Calculated properties

Compound	Symmetry	Case	Functional	Remark	Result
the reaction SiH2F* → SiHF* + H* on Si-terminated tetragonal WSi2(112)	-	-	rev-vdW-DF2	this method missed its lab check	intrinsic activation energy of the surface step, from the adsorbed reactant 0.51 eV
Langmuir–Hinshelwood step RuF5* + SiI3* → RuF4* + SiFI3* on the mixed Ru–Si termination of RuSi(110) (structure type CsCl)	-	-	harmonic transition-state theory on r2SCAN+rVV10//rev-vdW-DF2	the same calculation in rev-vdW-DF2 missed its lab check on barriers; only an estimate, as no saddle converged; further bonds break past the saddle	log10 k_fwd (s⁻¹ per site, unit coverages) at 200 °C 2.5; log10 k_fwd (s⁻¹ per site, unit coverages) at 300 °C 3.8; log10 k_fwd (s⁻¹ per site, unit coverages) at 400 °C 4.8; common logarithm of the rate constant of the back reaction in s⁻¹ per site, at 300 °C and unit coverages 12.0
polar dissociation of an isolated AlCl3(CO) molecule to AlCl2(CO)⁺ and Cl⁻ by electron impact	-	-	CCSD(T)//ωB97X-D3(BJ)	not checked against measurements	thermochemical onset at 0 K 8.57 eV
the gas-phase dissociative electron attachment e⁻ + MeSO3H → SO2(OH) + CH3⁻	-	parent molecule: methanesulfonic acid	B2GP-PLYP-D3(BJ)//ωB97X-D3(BJ)	not checked against measurements	thermochemical onset at 0 K 3.24 eV
aniline adsorbed on dried amorphous SiO2, with strained, exposed Si and 1.4 free OH per nm²	-	molecularly adsorbed at 0.69 per nm²	ωB97M-V//r2SCAN+rVV10	the same calculation in r2SCAN+rVV10 missed its lab check; one small patch, and a learned potential made the glass; the surface is metastable, as it has a lower form	E_ad (negative values indicate attraction to the surface) -1.87 eV
wurtzite GaN	P63mc	interstitial Mn	hybrid DFT (HSE06)	-	nearest-neighbour Mn–N distance, charge state +2 2.01 Å; nearest-neighbour Mn–N distance, charge state +1 1.92 Å
isolated neutral C–Na atom pair	-	lowest potential curve found, separated-atom asymptote set to zero	scalar-relativistic PBE0	not checked against measurements	interatomic potential at 0.07 Å 8666.4 eV; interatomic potential at 0.1 Å 5171.7 eV; interatomic potential at 0.125 Å 3632.4 eV; interatomic potential at 0.15 Å 2670.4 eV; interatomic potential at 0.2 Å 1599.1 eV; interatomic potential at 0.25 Å 1062.2 eV
a-Al2O3 with a surface OH coverage of 7.2 per nm²	-	MoO2Cl2 adsorbed on a full inhibitor layer of 1,2-ethanedithiol (bound by ethanedithiol + OH* → C2H5S2* + H2O; 2.7 per nm²), slab cell with a surface area of 1.11 nm²	optB88-vdW//r2SCAN+rVV10	not checked against measurements; includes a rearrangement of the surface; one patch of a glass that a learned potential made; the slab has a lower form	molecular E_ads, negative for exothermic adsorption -1.10 eV
gaseous Si(O)H	-	name: hydridooxosilicon	ωB97M-V//ωB97X-D3(BJ)	-	Si 3p character of the vertically ionized orbital 29 %; O 2p character of the vertically ionized orbital 26 %; Si 3s character of the vertically ionized orbital 23 %; H 1s character of the vertically ionized orbital 17 %; vacated-MO fraction outside the free atoms' occupied AO shells (vertical ionization) 5 %; RMS radius of the orbital vacated by vertical ionization 1.6 Å
decomposition of chemisorbed or physisorbed AlH2(CH2CHCH2) to surface-bound AlH(CH2CHCH2) and H on Al/Co-terminated CoAl(110)	-	-	harmonic transition-state theory on rev-vdW-DF2	this method missed its lab check on barriers	log₁₀ of the forward rate constant k_f (s⁻¹) at 200 °C 13.0; log₁₀ of the forward rate constant k_f (s⁻¹) at 300 °C 13.1; log₁₀ of the forward rate constant k_f (s⁻¹) at 400 °C 13.1; common logarithm of the rate constant of the back reaction in s⁻¹ per site, at 300 °C and unit coverages 12.5; log10 of the reactive sticking coefficient at 300 °C 0.0
silicon	-	nearest-neighbor Pt_Si–F_i pair, defect charge 0, near-Cs geometry, strictly C1	RPBE at r2SCAN's lattice	-	d_min(F–Si) at the defect (64-atom host supercell, 1 k-point) 1.739 Å
isolated neutral La–W atom pair	-	interaction energy as a fraction of the bare internuclear repulsion, lowest state identified	scalar-relativistic r2SCAN	not checked against measurements	screening function Φ(R = 0.4 Å) 0.0576; screening function Φ(R = 0.45 Å) 0.0448; screening function Φ(R = 0.5 Å) 0.0357; screening function Φ(R = 0.6 Å) 0.0235; screening function Φ(R = 0.7 Å) 0.0156; screening function Φ(R = 0.8 Å) 0.0106
molybdenum	#229	ledge along [1-11] on the (110)-oriented surface, vicinal model: unreconstructed (3 2 -1), single-height steps, terrace width = 6.4 Å	DFT (PBEsol)	such dipoles came out smaller than the few measured ones	dipole moment per step-edge period μ_step (positive for a work function decrease) 0.180 D
gas-phase reaction cyclo[C(CH3)(SiCl3)CHCHCHCH] → MeCp + SiCl3	-	-	a collision-limit estimate on CCSD(T)//PBE0-D3(BJ) with Lindemann falloff	not checked against measurements	common logarithm of an upper bound to k in s⁻¹ at 300 °C, N2 bath gas at 100 Pa -7.3
gas-phase electron-impact dissociative ionization TiCl3(NC4H8) + e⁻ → NC4H8⁺ (rearranged) + TiCl3 + 2e⁻	-	ligand: pyrrolidino	PBE0-D3(BJ)//ωB97X-D3(BJ)	not checked against measurements	thermochemical onset at 0 K 8.28 eV
O vacancy near the amorphous Al2O3/β-Ga2O3(-201) interface	-	2.6 Å deep in the a-Al2O3 layer measured from interface 2, bonded to 3 Al	DFT (r2SCAN)	one site in one model; a metastable level in HSE06; the same calculation in HSE06 missed its lab check	charge transition level (CTL) +1/0 with the β-Ga2O3 VBM set to zero 2.66 eV
substitutional Mo on the Al site at the Σ3 (112)[1-10] symmetric tilt grain boundary of CsCl-type RhAl	-	areal solute density 1/0.87 nm⁻²	DFT (r2SCAN)	not checked against measurements	E_seg at the most stable segregation site, relative to a substitutional site in bulk RhAl (negative if bound) -0.64 eV
the gas-phase ion-pair formation e⁻ + AlF3(CO) → AlF3⁻ + CO⁺ + e⁻	-	-	CCSD(T)//ωB97X-D3(BJ)	not checked against measurements	thermochemical onset at 0 K 13.66 eV
wurtzite GaN with Ca on 16.7% of the cation sites and Ti on 16.7% of the cation sites	-	(0001) film at 0% biaxial strain, one quasi-random Ga32Ca8Ti8N48 cell, single domain	DFT (PBEsol)	the same calculation in r2SCAN+rVV10 missed its lab check	effective thin-film piezoelectric coefficient d33,f (substrate-clamped, along the surface normal) 5.06 pm/V
Mo(HN(CH3)2)N adsorbed on Mo/N-terminated β-Mo2N(001)	-	-	RPBE//rev-vdW-DF2	the same calculation in rev-vdW-DF2 missed its lab check; the program warned about an electronic state	formation energy (reference phases: Mo(s), CH4(g), NH3(g), H2(g)) 2.90 eV
gas-phase reaction ReH(CO)5 → ReH(CO)4 + CO	-	-	PBE0-D3(BJ)	not checked against measurements	reaction enthalpy for bond cleavage at 298 K 204.7 kJ mol⁻¹; ΔrS(298 K, 1 bar) 168 J/(mol K)
CNH2 on the γ-TiAl(110) surface terminated by Al	-	-	rev-vdW-DF2	this method missed its lab check	ΔE_f (vs. CH4(g), NH3(g), H2(g)) 0.94 eV
reaction Ru(EtCp)(dmpd)* → Ru(cyclo[C(CHCH3)CHCHCHCH])(dmpd)* + H* on Ru(0001) precovered with 7.5 NH per nm²	-	1.59 nm² cell, dmpd: 2,4-dimethylpentadienyl	r2SCAN+rVV10//rev-vdW-DF2	the same calculation in rev-vdW-DF2 missed its lab check on clean surfaces' barriers; it binds differently on the clean surface	ΔE_TS relative to the clean surface (gas-phase reference for both) 1.27 eV
isolated neutral B–Au atom pair	-	vs. E_cm, classical scattering on the repulsive part of V(r), lowest state found	scalar-relativistic CCSD(T)	not checked against measurements	momentum transfer cross-section σ_mt at a collision energy of 100 eV 2.60 Å²; momentum transfer cross-section σ_mt at a collision energy of 300 eV 1.56 Å²; momentum transfer cross-section σ_mt at a collision energy of 1000 eV 0.757 Å²; momentum transfer cross-section σ_mt at a collision energy of 3000 eV 0.344 Å²
zirconium disilicide	#63	Pt substituting for Zr in an off-center position	DFT (PBEsol)	not checked against measurements	ΔE_f relative to the most stable Pt site (Zr-rich limit set by E_f = 0 for a native defect) 4.71 eV; ΔE_f relative to the most stable Pt site (Si-rich limit set by E_f = 0 for a native defect) 0.00 eV; formation energy above that of the most favorable Pt site, for chemical potentials at the middle of their allowed range 1.97 eV
amorphous oxide of In and Zn in the atomic ratio 1:2	-	In atom (bonded to 6 O; 2.58 Å from the defect) at interstitial H (charge -1; as a hydroxyl; nearest metals Zn at 2.4 Å, Zn at 2.5 Å, In at 2.6 Å, In at 2.6 Å and In at 2.8 Å)	HSE06 on r2SCAN geometries	such values missed their lab check, which had only other elements; a learned potential made the glass; it may ionize in a larger cell; metals trap two of the electrons, and in HSE06 such forms are almost never as stable as charge +1; includes a lasting rearrangement of the glass	C_Q(¹¹⁵In) -137 MHz
calcium disilicide	#166	ideal stoichiometry	RPBE + transition-state theory with r2SCAN vibrations	the same calculation in r2SCAN missed its lab check on diffusion in compounds; a lower path may exist	Arrhenius activation energy of the basal-plane mass-transport diffusion coefficient of Ca (not the tracer coefficient) at 300 °C 1.92 eV; log10 of the mass-transport (not tracer) diffusion coefficient of Ca in cm²/s at 100 °C in the basal plane -26.4; log10 of the mass-transport (not tracer) diffusion coefficient of Ca in cm²/s at 300 °C in the basal plane -17.3; log10 of the mass-transport (not tracer) diffusion coefficient of Ca in cm²/s at 400 °C in the basal plane -14.8
an O vacancy holding two H in amorphous In-Ga-Zn oxide (In:Ga:Zn = 1:2:1)	-	mean over sites	DD-PBE0	a learned potential made the glass; not checked against measurements	H incorporation energy per atom in the vacancy, referenced to H2 gas, charge 0 when empty and 0 when filled, Fermi level at the CBM (negative is favorable) 0.11 eV; H incorporation energy per atom in the vacancy, referenced to H2 gas, charge +2 when empty and 0 when filled, Fermi level at the CBM (negative is favorable) -0.57 eV
β-Si3N4(0001) functionalized with NH2 at 6.0/nm² and NH at 6.0/nm²	-	band of the antisymmetric C-H stretch of CH3 bonded to N (the lower in wavenumber of 2 such; one mode per cell) at the reacting site after the step N-H* + SiMe2(NMe2)2 → N-SiMe(NMe2)2* + CH4, A_cell = 1.5 nm²	DFT (PBEsol)	not checked against measurements; the product may have lower forms	integrated IR absorption intensity per cell, polarised along the surface normal 6.3 km/mol
InGaZnO4	P2/m	Li on Zn's site, Ga and Zn ordered in rows, charge 0, spin 1/2, about C1 symmetry, nucleus: Li with 4 O at 1.95 to 2.03 Å, part of the defect, 2.03 Å from the atom with the most spin	hybrid DFT (HSE06)	-	⁷Li isotropic hyperfine coupling constant -2.91 MHz; anisotropic ⁷Li hyperfine constant b (A∥ = a + 2b) 2.53 MHz; ⁷Li quadrupolar coupling constant C_Q -0.13 MHz; net unpaired spin inside the atomic Voronoi polyhedron -0.005 electrons; l = 1 component of the spin population in the atom's PAW sphere -0.001 electrons
isolated neutral Nb–Au atom pair	-	lowest state identified, atoms colliding head-on, vs. initial relative kinetic energy	scalar-relativistic PBE0	not checked against measurements	turning-point distance for a collision energy of 1000 eV 0.729 Å; turning-point distance for a collision energy of 3000 eV 0.533 Å
substitutional Co on Mo sites at the (112)[1-10] symmetric tilt grain boundary of C11b-MoSi2	-	substitutional at the most open Mo site, one solute per 0.82 nm²	DFT (r2SCAN)	not checked against measurements	E_seg relative to a substitutional site in bulk MoSi2 (negative if bound) 0.27 eV